First-principles data

| compound | case | functional | remark | result |
|---|---|---|---|---|
| I-42d MgSiAs<sub>2</sub>(110)/I-42d ZnSnP<sub>2</sub>(110) junction | - | r²SCAN+rVV10 with HSE06 band edges | this method missed its lab check | valence offset (film less substrate) -0.23 eV; conduction offset (film less substrate) -0.19 eV |
| P21/c GeS2(001) on Fm-3m NaBr(110) | - | r²SCAN+rVV10 with HSE06 band edges | - | valence offset (film less substrate) -0.20 eV; conduction offset (film less substrate) -2.08 eV |
| a-Sc<sub>0.6</sub>Zr<sub>0.4</sub>O<sub>1.24</sub>N<sub>0.31</sub> on GaN | - | r²SCAN with hybrid band edges | a learned potential made the glass; this method failed a lab check: barrier for electrons | electron barrier 1.164 eV |
| a-SiO<sub>2</sub>/Ge(001) interface, slab 2 of 3 | - | r²SCAN+rVV10 | an idealized interface; not checked against measurements | inverse interface capacitance with frozen ions 0.6 m²/F; added equivalent oxide thickness with frozen ions 0.2 Å |
| P6<sub>3</sub>/mmc Cr<sub>2</sub>AlC(0001) contact to Pnma SrIn<sub>2</sub>O<sub>4</sub>(001) | - | r²SCAN+rVV10 with HSE06 band edges | this method failed a lab check: a barrier's change between two metals on one substrate | electron barrier -0.03 eV; hole barrier 3.52 eV |
| Amm2 BaTiO3(100) on P21/c Ag2SiS3(001) | - | r²SCAN+rVV10 | - | work of separation 0.60 J/m²; shortest distance across 2.12 Å; interface dipole -1.68 eV |
| Pnma GeS(100)/Pnnm FeSe<sub>2</sub>(001) interface | - | r²SCAN+rVV10 | - | work of separation 0.45 J/m²; shortest distance across 2.69 Å; interface dipole -0.35 eV |
| P3121 Te(10-10) on Pbcn Rh2O3(010) | - | r²SCAN+rVV10 | - | work of separation 1.37 J/m²; shortest distance across 2.16 Å; interface dipole -1.33 eV |
| F-43m CdTe(111)B/P2<sub>1</sub>2<sub>1</sub>2<sub>1</sub> BaSiO<sub>3</sub>(001) junction | - | r²SCAN+rVV10 with HSE06 band edges | - | valence offset (film less substrate) 2.26 eV; conduction offset (film less substrate) -2.91 eV |
| Fm-3m YH2(110) on Pmc21 InGaN2(100) [wurtzite (11-20)] | - | r²SCAN+rVV10 | - | shortest distance across 2.02 Å; interface dipole -1.79 eV |
| P6/mmm LaZn<sub>5</sub>(10-10) contact to P-4m2 AlInP<sub>2</sub>(112) [zincblende (110)] | - | r²SCAN+rVV10 with HSE06 band edges | this method failed a lab check: a barrier's change between two metals on one substrate | electron barrier 0.96 eV; hole barrier 1.23 eV |
| F as an interstitial at the interface of NiSi0.5Ge0.5(010) on Si0.5Ge0.5(001) | 1.62×10¹⁴ per cm² | r2SCAN meta-GGA | another sort of site lies lower; a nearly equal site gives another shift; the Fermi level reaches a band edge; a lone dopant may differ; an idealized interface; this method failed its lab check | shift of the electron barrier (doped less clean) 0.05 eV |
| crystalline Zr/a-Al<sub>2</sub>O<sub>3</sub> stack | - | r²SCAN with HSE06 band edges | a learned potential made the glass; doubtful | hole barrier 4.629 eV |
| Zr<sub>2</sub>Cu/diamond(111) Schottky junction | - | r2SCAN meta-GGA | - | interface energy 2.17 J/m² |
| P-3m1 La2O3(0001) on C2/c Bi2Se3O10(110) | - | r²SCAN+rVV10 | - | work of separation 0.66 J/m²; shortest distance across 1.99 Å; interface dipole -0.28 eV |
| crystalline Ru3Mo on amorphous Al2O3 | - | r2SCAN meta-GGA | a learned potential made the glass | work function of the parted electrode 4.746 eV; unrelaxed work of separation 1.793 J/m² |
| amorphous SiO2/largely crystalline HfO2 with an oxide layer of 75% Nb and 25% Sr | - | r2SCAN meta-GGA | a learned potential made the glass | threshold shift -0.516 V; added thickness 3.154 Å; energy per cation from its crystalline oxide -0.423 eV |
| P6<sub>3</sub>/mmc InSe(0001)/R-3m Ba<sub>2</sub>PCl(0001) interface | - | r²SCAN+rVV10 | - | work of separation 0.15 J/m²; shortest distance across 3.15 Å; interface dipole 0.29 eV |
| Al0.3125Ga0.6875As0.125P0.875/GaAs0.125P0.875 on GaP(001) | - | HSE06 + SOC | - | electron barrier from the first layer into the second 0.180 eV; hole barrier from the first layer into the second -0.184 eV; calculated first layer's gap 2.099 eV; calculated second layer's gap 2.095 eV |
| PtTe2 on Mo0.25W0.75Te2 | - | r²SCAN+rVV10 with HSE06 band edges | this method failed a lab check: barrier for holes | hole barrier from the lower sheet into the upper -0.352 eV |
| La<sub>x</sub>Y<sub>1−x</sub>ScO<sub>3</sub> (x = 0.5)/K<sub>x</sub>Ag<sub>1−x</sub>TaO<sub>3</sub> (x = 0.5) heterojunction (substrate: K<sub>0.5</sub>Ag<sub>0.5</sub>TaO<sub>3</sub>(001)) | - | a dielectric-dependent hybrid + SOC | - | hole barrier from the first layer into the second -0.311 eV; calculated first layer's gap 6.346 eV; calculated second layer's gap 3.584 eV |
| Cmcm BaPd(010)/Pnma SrIn<sub>2</sub>O<sub>4</sub>(001) interface | - | r²SCAN+rVV10 | - | shortest distance across 2.56 Å; interface dipole -1.11 eV |
| amorphous P0.6Hf0.4O1.67N0.42 on GaN | - | r²SCAN with hybrid band edges | a learned potential made the glass | hole barrier 0.868 eV |
| F-43m InSb(100) on P-4m2 HgCdTe2(001) [zincblende (100)] | - | r²SCAN+rVV10 with HSE06 band edges | not checked against measurements | valence offset (film less substrate) 0.21 eV; conduction offset (film less substrate) -0.13 eV |
| TiPt<sub>8</sub>/GaN(0001) Schottky junction | - | r2SCAN meta-GGA | - | interface energy 0.68 J/m² |
| Ta3Sn on amorphous ZrO2 | - | r2SCAN meta-GGA | a learned potential made the glass | work function of the parted electrode 4.246 eV; unrelaxed work of separation 1.542 J/m² |
| rock salt-structured TiN(110)/Sn(100) interface | - | r²SCAN+rVV10 | - | work of separation 1.99 J/m²; work of adhesion (at most twice the metal's surface energy) 1.19 J/m²; contact angle 0 degrees; spacing 2.29 Å |
| amorphous Hf0.9Ba0.1O1.9 on Si | - | r²SCAN with hybrid band edges | a learned potential made the glass; this method failed its lab check | electron barrier 1.687 eV; hole barrier 3.251 eV |
| LaSe/c-BN(110) Schottky junction | - | r2SCAN meta-GGA | - | interface energy 3.22 J/m² |
| P63/mmc Zr(10-10) on Pnma Ir2Si(001) | - | r²SCAN+rVV10 | - | work of separation 5.71 J/m²; shortest distance across 2.54 Å; contact potential -1.22 eV |
| rock salt-structured NaCl(001)/RuAl(110) interface | - | r²SCAN+rVV10 | this method failed a lab check: a work of adhesion's change between two substrates | work of separation 0.44 J/m²; work of adhesion (at most twice the metal's surface energy) 0.44 J/m²; contact angle 147 degrees |
| C2/m Ni<sub>3</sub>Sn<sub>4</sub>(001) contact to P-4m2 CdZnTe<sub>2</sub>(001) [zincblende (100)] | - | r²SCAN+rVV10 with HSE06 band edges | this method failed a lab check: a barrier's change between two metals on one substrate | electron barrier 0.83 eV; hole barrier 0.70 eV |